[DFT (r2SCAN)] Nb2Pd2Pt in Immm: σ_abs/V for a small spherical nanoparticle in water at λ = 400–700 nm = 11 μm²/μm³, σ_abs/V for a small spherical nanoparticle in water at λ = 700–1350 nm = 4.3 μm²/μm³
[r2SCAN+U+rVV10] ZnFeI4 in I-4: EFG Vzz (Zn) = 0.057 ×10²¹ V/m², electric field gradient asymmetry η at the zinc nucleus = 0.02, magnitude of the Zn quadrupole coupling constant = 0.169 MHz, position of the highest-frequency peak in the zinc NQR spectrum = 0.051 MHz, EFG Vzz (Fe) = 19.3 ×10²¹ V/m², electric field gradient asymmetry η at the iron nucleus = 0.00
[DFT (r2SCAN)] YScAgAu in F-43m: reflectivity for light of wavelength 450 nm = 19 %, reflectivity for light of wavelength 550 nm = 46 %, reflectivity for light of wavelength 633 nm = 56 %, reflectivity for light of wavelength 650 nm = 57 %
[r2SCAN with spin–orbit coupling] Al2(SeO3)3·6H2O in P-62c: valence-band spin splitting = 1 meV, spin-orbit-induced spin splitting in the conduction band = 0.00 meV
[r2SCAN+rVV10] C8H6Br2Cu2N4 in P2_1/c: shear modulus G = 6.6 GPa, tensile modulus = 17.9 GPa, Poisson's ratio ν = 0.35, mass density = 2.74 g/cm³, B = 19.8 GPa, universal elastic anisotropy index = 9.9
[DFT (r2SCAN)] Ru5Pt4 in I4/mmm: avg. Bader charge (Ru) = 0.29 e, avg. Bader charge (Pt) = -0.36 e
[DFT (r2SCAN)] TiNiGa in P-6m2: mean Ti Bader volume = 10.4 Å³, mean Ni Bader volume = 15.1 Å³, mean Ga Bader volume = 15.8 Å³
[DFT (r2SCAN)] Ni3GeP in Cm: σ_abs/V for a small spherical nanoparticle in water at λ = 400–700 nm = 17 μm²/μm³, σ_abs/V for a small spherical nanoparticle in water at λ = 700–1350 nm = 5.1 μm²/μm³
[hybrid DFT (HSE06)] MgTiIrAl in F-43m: computed min. direct gap = 1.82 eV, computed SOC-corrected band gap = 1.55 eV, computed direct gap Eg,dir with spin-orbit coupling included = 1.75 eV
[DFT (r2SCAN)] CaMgIrSn in Cmc2_1, 119Sn Mössbauer effect: tin isomer shift referenced to SnO2 or CaSnO3 = 1.63 mm/s, quadrupolar splitting for Sn = -0.59 mm/s, EFG Vzz (Sn) = 7.10 ×10²¹ V/m², electric field gradient asymmetry η at the tin nucleus = 0.20
[DFT (r2SCAN)] YAgIn3 in I4mm: reflectivity for light of wavelength 450 nm = 64 %, reflectivity for light of wavelength 550 nm = 63 %, reflectivity for light of wavelength 633 nm = 62 %, reflectivity for light of wavelength 650 nm = 63 %
[DFT (r2SCAN)] LaYNpO6 in P-31c: total magnetic moment per atom = 0.11 Bohr magnetons per atom
[r2SCAN+U] MgMn3F8 in Pm-3m: density-of-states mass of conduction electrons = 0.50 mₑ, effective conduction band density of states (300 K) = 8.9e+18 cm⁻³, energy offset of the next same-spin conduction band = 1.15 eV, effective hole mass = 10 mₑ, valence band DOS mass = 8.0 mₑ, effective valence band density of states (300 K) = 5.6e+20 cm⁻³
[DFT (r2SCAN)] NdScSi in I4/mmm: site-projected moment m(Nd), neglecting 4f moments = 0.25 μ_B, site-projected moment m(Sc), neglecting 4f moments = 0.23 μ_B, site-projected moment m(Si), neglecting 4f moments = -0.05 μ_B
[DFT (r2SCAN)] SrPdP in I4_1md: reflectance trough wavelength = 410 nm, dip reflectivity R_dip = 30 %
[DFT (r2SCAN)] ThCoBN in P4/nmm: ΔEf = -1.07 eV/atom
[DFT (r2SCAN)] Sc6In5Ga in Cmmm: free-carrier plasma frequency = 3.75 eV, root-mean-square Fermi velocity = 4.57 ×10⁵ m/s, interconnect figure of merit ρλ = 17.9 ×10⁻¹⁶ Ω m², smallest intraband plasma frequency = 3.67 eV, maximum plasma frequency = 3.87 eV, electrical resistivity times electron mean free path (ρ·λ) for transport along the best axis = 16.7 ×10⁻¹⁶ Ω m²
[DFT (r2SCAN)] Y2Ni3Ga5 in Ibam: ΔEf = -0.65 eV/atom
[r2SCAN+rVV10] PbMgGeCl6 in P-31c: EFG Vzz (Pb) = 0.00 ×10²¹ V/m², EFG Vzz (Mg) = -0.007 ×10²¹ V/m², electric field gradient asymmetry η at the magnesium nucleus = 0.00, magnitude of the Mg quadrupole coupling constant = 0.035 MHz, position of the highest-frequency peak in the magnesium NQR spectrum = 0.011 MHz, EFG Vzz (Ge) = 0.79 ×10²¹ V/m²
[r2SCAN+rVV10] Sr4Pd in I4/mmm: avg. Bader charge (Sr) = 0.66 e, avg. Bader charge (Pd) = -2.64 e
[r2SCAN+rVV10] CH3Cl in Cmc2_1: hole mass parallel to the c-axis = 2.5 mₑ, hole eff. mass (b direction) = 2.5 mₑ, mh* along a = 5.2 mₑ
[DFT (r2SCAN)] Ti2CuZn3 in Pmm2: resistivity × MFP, worst axis = 58.4 ×10⁻¹⁶ Ω m², degree of transport spin polarisation = -22 %
[r2SCAN+rVV10] KCdICl2 in Cmcm: valence-band separation Ev1 − Ev2 = 0.00 eV
[r2SCAN+rVV10] C4H9ClO2S in P2_1/c: magnitude of the Cl quadrupole coupling constant = 7.33 MHz, position of the highest-frequency peak in the chlorine NQR spectrum = 3.72 MHz
[r2SCAN shifted to the HSE06 gap] CuNpSe2 in P21/c: long-wavelength refractive index = 3.17, optical dielectric constant = 10.0, RI at 589 nm = 3.71, birefringence in the long-wavelength limit = 0.163, birefringence value (Δn) at λ = 589 nm = 0.432, photon energy hν at the 1 per micron onset of direct absorption = 1.58 eV
[r2SCAN+rVV10] BaRh4Bi12 in Im-3: EFG Vzz (Ba) = 0.00 ×10²¹ V/m², EFG Vzz (Bi) = -29.2 ×10²¹ V/m², electric field gradient asymmetry η at the bismuth nucleus = 0.24, magnitude of the Bi quadrupole coupling constant = 298 MHz, position of the highest-frequency peak in the bismuth NQR spectrum = 49.4 MHz
[DFT (r2SCAN)] PdV4S8 in P6_3/mmc: density of states at the Fermi level = 0.47 per eV per atom
[DFT (r2SCAN)] La2YRh4As3 in P-4m2: unscreened Drude ħω_p = 1.92 eV, lowest of the three principal unscreened plasma energies = 1.43 eV, lowest plasmon energy = 13.75 eV, solar absorptance αs (opaque) = 51 %, visible light transmission (VLT) through a 10 nm film = 22 %, spectral extent of optical hyperbolicity = 0.00 eV
[DFT (r2SCAN)] Sr2Ag3Zn4Al in P-4m2: avg. Bader charge (Sr) = 1.40 e, avg. Bader charge (Ag) = -0.73 e, avg. Bader charge (Zn) = -0.27 e, avg. Bader charge (Al) = 0.49 e
[DFT (r2SCAN)] CaTiF6 in R-3: me* (∥ ab) = 12 mₑ, effective electron mass in the c direction = 10 mₑ
[DFT (r2SCAN)] Sc8AsSe4S3 in R-3m: interband part of Im ε(ω) at a photon energy of 0.5 eV = 33, interband part of Im ε(ω) at a photon energy of 0.75 eV = 10, interband part of Im ε(ω) at a photon energy of 1 eV = 13, interband part of Im ε(ω) at a photon energy of 1.25 eV = 19, interband part of Im ε(ω) at a photon energy of 1.5 eV = 10, interband part of Im ε(ω) at a photon energy of 2 eV = 4.4
[DFT (r2SCAN)] CuMg9O10 in C2/m: total magnetic moment per atom = 0.00 Bohr magnetons per atom